MS0 gives S substituting for O (site 1 of 6) in CoI2O6 (P21) (1 in 24) a net spin magnetic moment per cell of 12 μ_B and a largest on-site spin moment of 2.706 μ_B. mBEEF gives a neutral vacant Al site (site 1 of 6) in monoclinic Al6N4PSb (Cm, monoclinic) (24-atom supercell, referenced to the pure elements) (remark: doubtful: it includes the strain energy of another functional's geometry) an E_f of 2.32 eV. r²SCAN+rVV10 predicts that Fe substituting for Co in LaCoIn5 (P4/mmm) (1 in 4) (remark: doubtful: it includes the strain energy of another functional's geometry) has an energy of substitution of 0.27 eV. MACE-MPA-0 (machine-learned potential) gives S-site Se in rhombohedral Y8CTe3S3 (R-3m, rhombohedral) (substituted fraction x = 1/6) an energy of substitution of 0.58 eV. r2SCAN gives the (100) surface of SrZn2Al2 (I4/mmm) (8.4 Å film) a WF of 3.68 eV. MACE-MPA-0+D3(BJ) (machine-learned potential) predicts that Sc6IrO12 (R-3) has an average volume per atom of 11.4 Å^3/atom. PBEsol predicts that orthorhombic Np(0 0 1) surface (Pnma, orthorhombic) (5.9 Å thick) has a theoretical energy gap of 0.00 eV. Experiment gives bulk Np (Pnma) a band gap of 0 eV (a metal, no gap). BLYP predicts that orthorhombic ordered La2AsTe0.5S0.5(1 1 0) surface (Imma, orthorhombic) (15.3 Å thick) has a density of states within about 0.2 eV of the Fermi energy of 0.493 states/eV per atom. LDA predicts that tetragonal ordered Cd0.6Zn0.4S0.6Te0.4(1 0 0) surface (I-4m2, tetragonal) (4.2 Å thick) has an electron affinity of 3.84 eV. SCAN0 gives MgCdHg4S6 (Cm) (remark: doubtful: it includes the strain energy of another functional's geometry) a formation energy referenced to the Cmc21 phases of CdHg2S3 and MgHg2S3 of 0.929 meV/atom. HSE06 predicts that the (001) surface of ScNbGe (P4/nmm) (14.8 Å film) has a theoretical energy gap of 0.00 eV. EAM (force field) gives monoclinic Ta4CoNiAl6 (P2/m, monoclinic) (remark: doubtful: it relaxed to a cell whose proportions differ from the given one's by over 8%) a formation energy referenced to the R-3m phases of Ta2NiAl3 and Ta2CoAl3 of -0.011 meV/atom. r2SCAN gives ZrPdAg (P63/mmc) an average volume per atom of 18.1 Å^3/atom. r2SCAN gives Ti2VSi2Ge (Cmmm) a density of states within about 0.2 eV of the Fermi energy of 0.564 states/eV per atom. LDA predicts that trigonal Fe6Co5Ni(10-10) surface (P-3m1, trigonal) (10.3 Å thick) has a WF of 4.23 eV. r²SCAN+rVV10 gives rhombohedral Ge2MnSe4 (R-3m, rhombohedral) a density of states within about 0.4 eV of the Fermi energy of 0.340 states/eV per atom and a largest on-site spin moment of 3.938 μ_B. r2SCAN gives Cl-site S in tetragonal Ba3In2O5Cl2 (I4/mmm, tetragonal) (substituted fraction x = 1/4) (remark: doubtful: the moment doesn't fit the electron count, so bands are partly filled on this k-mesh) a net spin magnetic moment per cell of 0.750 μ_B and a largest on-site spin moment of 0.393 μ_B. PBEsol predicts that a neutral vacant In site (site 2 of 4) in monoclinic ordered In0.8Al0.2N (Cm, monoclinic) (30-atom supercell, referenced to the pure elements) has an E_f of 6.43 eV. LDA gives Ta-site Hf (site 2 of 2) in monoclinic TaSi2C3 (Cm, monoclinic) (substituted fraction x = 1/6) a density of states within about 0.4 eV of the Fermi energy of 0.256 states/eV per atom. r2SCAN predicts that monoclinic Cu2ZnSiO4(0 1 0) surface (C2/m, monoclinic) (5.6 Å thick) has a theoretical smallest direct gap of 1.589 eV. HSE06 predicts that orthorhombic ordered Hf0.5Zr0.5GeO4 (Imm2, orthorhombic) has an average volume per atom of 11.0 Å^3/atom. r2SCAN predicts that In substituting for Sn in D019 Ti3Sn (P63/mmc) (1 in 6) has an a of 5.890 Å, a cell parameter along the c axis of 4.753 Å, a mean dopant-site bond length (CN = 12) of 2.942 Å and a volume change per atom of 0.129 %. HSE06+D3 gives monoclinic ordered ZrI2Br0.25Cl0.75 (Cm, monoclinic) a theoretical energy gap of 1.03 eV. r2SCAN predicts that trigonal Mg6Pt2Ag(10-10) surface (P-3m1, trigonal) (4.0 Å thick) has a mean nearest-neighbour (NN) spacing of 2.580 Å, a film thickness measured between the outermost atomic centers of 2.979 Å and a min. internuclear distance of 2.508 Å. r2SCAN predicts that tetragonal TaMn2Ge (P4/mmm, tetragonal) has a density of states within about 0.4 eV of the Fermi energy of 0.458 states/eV per atom, a spin polarization ratio near the Fermi energy of -69.76 %, a G_VRH of 73.96 GPa, a Young's modulus E in the Hill approximation of 190.0 GPa, an elastic stiffness coefficient c11 of 400.3 GPa and an elastic stiffness coefficient c12 of 132.2 GPa. TASK gives a sheet of rhombohedral SnS2 (R-3m, rhombohedral) (1L nanosheet) a VBM depth below vacuum of 7.27 eV. In the lab, SnS2 (P-3m1) shows an ionisation energy of 6.54 eV. optB86b-vdW predicts that monoclinic SnSeTe(1 0 0) surface (C2/m, monoclinic) (11.6 Å thick) (remark: doubtful: the cell's symmetry or starting geometry may have kept it from a lower structure) has a WF of 5.01 eV. r2SCAN predicts that tetragonal LaIr2In2(1 0 0) surface (I4/mmm, tetragonal) (8.6 Å thick) has a mean nearest-neighbour (NN) spacing of 2.671 Å, a film thickness measured between the outermost atomic centers of 6.881 Å and a min. internuclear distance of 2.417 Å. PBEsol gives Nb-site Ti in orthorhombic TaNb2W4Mo (Pmmm, orthorhombic) (substituted fraction x = 1/8) a density of states within about 0.4 eV of the Fermi energy of 0.572 states/eV per atom. PET-OMat-S (machine-learned potential) gives tetragonal ordered Cs0.25Rb0.25K0.5SrBi (I4mm, tetragonal) a bulk modulus B0 of 14 GPa. HSEsol gives Pd-site Zn in cubic WPd12 (Im-3, cubic) (substituted fraction x = 1/24) a density of states within about 0.4 eV of the Fermi energy of 0.566 states/eV per atom. BEEF-vdW gives the (010) surface of CaLa2HfO6 (P21/c) (6.0 Å film) a VBM depth below vacuum of 5.37 eV.